Computed values

[HSE06] Zn4S2TeSe (space group P2221, no. 17), (2,2) superlattice: mean separation ⟨d⟩ between tellurium and its 4 closest neighbors = 2.610 Å